Within rev-vdW-DF2, GeHfCl6 (R-3m) is found to have a lattice parameter a of 11.91 Å, a unit cell dimension c of 6.769 Å, a density of 2.780 g cm⁻³, an average distance from each atom to its closest neighbor of 2.486 Å and a mean nearest-neighbour (NN) distance of germanium for a coordination number of 6 of 2.707 Å. KCaCO3F(11-20) surface (P-6m2) (10.3 Å film) was studied in HSE06@PBE, where its valence band maximum below the vacuum level equals 7.1 eV. Within HSE06@PBE, the indium aluminum antimonide InAlSb2 (R3m) is found to have a calculated minimum vertical band gap of 1.263 eV. Within PET-MAD-S 1.6 (machine-learned potential), the gallium aluminum sulfide GaAlS3 (C2/m) (remark: without LO-TO splitting) is found to have a highest Γ-point phonon frequency of 415 1/cm. Within r2SCAN meta-GGA, the (100) face of Ag-Al compound AgAl5 (C2/m) (7.0 Å film) is found to have a specific surface energy of 0.9 J m⁻². Within DFT (PBE), Al substituting for Ni in B20 NiSi (P213) (12.5% Al) is found to have a lattice parameter a of 4.616 Å, an average nearest-neighbor distance at the 7-coordinate dopant site of 2.630 Å and a volumetric strain based on volume per atom of 6.256 %. Within DFT (PBE), the (010) surface of SnSiO4 (Cmmm) (9.7 Å film) (remark: doubtful: it includes the strain energy of another functional's geometry) is found to have a specific surface energy of 1.2 J m⁻². Within GFN1-xTB (tight binding), substitutional antimony on the niobium site in niobium molybdenum sulfide NbMoS4 (Pmma) (1 in 4) (remark: doubtful: it relaxed to a cell whose proportions differ from the given one's by over 8%) is found to have a DOS near E_F (about ±0.4 eV) of 0.583 states/eV per atom. A (101) film of NiFe (about 10 Å thick ({111} on the underlying cubic axes)) was studied in DFT (PBE), where its DOS near E_F (about ±0.2 eV) equals 0.869 states/eV per atom, its near-E_F spin polarization equals -57.91 % and its maximum local spin moment equals 2.749 μB. Within DFT (PBEsol), Li8SO3 (Pm-3m) is found to have a volume per atom of 10 Å³/atom. the magnesium zinc fluoride MgZn3F8 (Immm) was studied in r2SCAN meta-GGA, where its mean nearest-neighbour (NN) distance of zinc for a coordination number of 6 equals 2.031 Å. rock-salt HfC(110) surface (9.9 Å film) was studied in SevenNet-l3i5 (machine-learned potential), where its specific surface energy equals 3.1 J m⁻². Measurements on HfC (phase not stated) find a mean surface energy of 1.825 J/m² (1773 K, multiphase equilibrium).